According to r²SCAN, LiAlSiSe4 (I222) has a high-frequency dielectric constant ε_∞ of 4.65.